LiMnO4 [Cmcm], Cr substituting for Mn, 16.7% Cr; PBEsol+U; total magnetization of the cell 1 μ_B; maximum local spin moment 0.453 μ_B
β-WO₃ [#60], Hf_W defect, 1-in-8 replacement; optB88-vdW (remark: doubtful: the moment doesn't fit the electron count, so bands are partly filled on this k-mesh); total magnetization of the cell 1.331 μ_B; maximum local spin moment 0.090 μ_B
BeGePAs [I212121], neutral Be-on-As antisite, 64-atom cell; PBEsol (remark: doubtful: the moment doesn't fit the electron count, so bands are partly filled on this k-mesh); total magnetization of the cell 0.755 μ_B; maximum local spin moment 0.127 μ_B
MgV2HfO6 [R3], neutral O vacancy (site 1 of 2), 40-atom cell; r2SCAN; total magnetization of the cell 16 μ_B; maximum local spin moment 1.765 μ_B